Simulation summary

HSE06 ΔSCF on r²SCAN+rVV10 geometries gives a surface Al atom (bonded to 3 N; 2.0 Å below the adsorbate-free surface's top heavy atom) beside intact adsorbed HNMe2 on AlN(0001) with 75% F coverage relative to the top-layer Al sites (adsorbate coverage of 1.00 per nm²) (remark: its lab check passed, but had no case like this; the slab has an unscreened polarization field; the slab's own field lowers the top's lines by roughly 0.55 eV against the substrate's; a bond of the surface opens) an Al 2p3/2 core-level shift with respect to the substrate line of 0.70 eV. PBEsol ΔSCF on r²SCAN+rVV10 geometries predicts that a surface Al atom (bonded to 3 O, and to N of the adsorbate; 0.3 Å above the adsorbate-free surface's top heavy atom) beside intact adsorbed HNEt2 on clean α-Al2O3(0001) (adsorbate coverage of 0.73 per nm²) has an Al 2p3/2 core-level shift with respect to the substrate line of -0.38 eV.